{"formula": "In2PN", "sg": "P-4m2", "xc": "GGA-PBE", "θD from elastic constants [K]": 309.4}
{"formula": "ScNbGa2", "case": "(110) slab, around 8 angstroms thick, outermost niobium swapped out for hafnium", "xc": "optB88-vdW", "vacuum work function [eV]": 3.8}
{"formula": "MnP-type zirconium monotelluride", "case": "(001) facet, 7.0 Å slab", "xc": "DFT-LDA", "vacuum work function [eV]": 4.0}
{"formula": "LiScS2", "sg": "P3m1", "case": "Sc_Li^× (4-fold site), 36 atoms per supercell", "xc": "PBE+D3(BJ)", "remark": "doubtful: the moment doesn't fit the electron count, so bands are partly filled on this k-mesh", "net spin magnetisation per cell [μ_B]": 1.783, "maximum site-projected spin moment [μ_B]": 0.416}
{"formula": "CoPtNi", "sg": "P4/nmm", "xc": "EAM (force field)", "volume per atom [Å³ per atom]": 12}
{"formula": "Co2ZrSi2", "sg": "I4/mmm", "case": "(100) facet, 7.4 Å slab", "xc": "GGA-PBEsol", "surface energy σ [J m⁻²]": 2.9}
{"formula": "BaCa2Sb2", "sg": "P-3m1", "case": "(11-20) facet, 5.1 Å slab", "xc": "GGA-PBEsol", "ionisation energy [eV]": 3.3}
{"formula": "wurtzite ZnO", "sg": "P63mc", "experiment": "formation enthalpy = -348.3 kJ/mol, or -1.805 eV/atom (zincite, 298 K)", "xc": "PBE+D3(BJ)", "remark": "doubtful: it includes the strain energy of another functional's geometry", "enthalpy of formation [eV atom⁻¹]": -1.4}
{"formula": "hexagonal diamond (carbon)", "case": "V_C^×, 72 atoms per supercell", "xc": "r²SCAN", "remark": "doubtful", "net spin magnetisation per cell [μ_B]": 2}
{"formula": "Bi3SbTe6", "sg": "Pm", "case": "two-dimensional crystal, 1-layer slab", "xc": "DFT-LDA", "theoretical minimum direct band gap [eV]": 1.074}
{"formula": "TiMoS4", "sg": "P-6m2", "case": "neutral Mo-on-Ti antisite, 24-atom cell, from the pure elements", "xc": "SevenNet-l3i5 (machine-learned potential)", "remark": "doubtful: it includes the strain energy of another functional's geometry", "formation energy [eV]": 0.9}
{"formula": "Mg3P2", "sg": "Pn-3m", "xc": "GGA-PBE", "conduction-band effective mass [m0]": 0.31}
{"formula": "lutetium", "sg": "P63/mmc", "case": "(0001) facet, 21.9 Å slab", "xc": "GGA-PBEsol", "N(E) within ~0.2 eV of EF [states/eV per atom]": 2.039}
{"formula": "Mg4GaBi", "sg": "R-3m", "xc": "PET-MAD-S 1.6 (machine-learned potential)", "B0 [GPa]": 43}
{"formula": "boron phosphide", "sg": "P63/mmc", "case": "two-dimensional crystal, 1-layer slab", "xc": "GGA-PBEsol", "EA [eV]": 4.3}
{"formula": "molybdenum disulphide", "case": "V_S^× in a sheet, supercell of 36 atoms at an in-plane biaxial strain of +1.2%", "xc": "revTPSS", "ionisation energy [eV]": 5.8}